DFT results

DFT-PBEsol gives ordered Cd₀.₇₅Hg₀.₂₅TlCl in No. 121 (+2.4% biaxial strain in the (001) plane, other dimensions held) an E(ε) − E(0) of 5.862 meV per atom and a mean biaxial stress (tension positive) of 1.320 GPa. DFT-r2SCAN predicts that SnCdLi₂SeSTe₂ in No. 8 has a formation energy from the elements of -0.81 eV/atom.